Calculated properties

HfTi2Nb3CN5 [Cm] by PBEsol → mean distance from N to its 6 nearest neighbours 2.192 Å, mean distance from C to its 6 nearest neighbours 2.142 Å
monoclinic ordered Ta0.5Nb0.5N [C2, No. 5] by PBEsol → mean distance from N to its 6 nearest neighbours 2.219 Å
monoclinic ZrHf2CN2 [C2, No. 5] by PBE → mean distance from N to its 6 nearest neighbours 2.308 Å, mean distance from C to its 6 nearest neighbours 2.287 Å
monoclinic Ta3Nb4VC5N3 [Cm, No. 8] by r2SCAN → mean distance from N to its 6 nearest neighbours 2.234 Å, mean distance from C to its 6 nearest neighbours 2.237 Å
triclinic Ta3Nb3P4N2 [P1, No. 1] by PBEsol → mean distance from N to its 6 nearest neighbours 2.387 Å
ZrHf5C3N3 [Cm] by PBE → mean distance from N to its 6 nearest neighbours 2.304 Å, mean distance from C to its 6 nearest neighbours 2.299 Å
monoclinic Ta4Nb2N3 [Cm, No. 8] by PBEsol → mean distance from N to its 6 nearest neighbours 2.146 Å
monoclinic HfZr7C3N5 [Cm, No. 8] by r2SCAN → mean distance from N to its 6 nearest neighbours 2.315 Å, mean distance from C to its 6 nearest neighbours 2.310 Å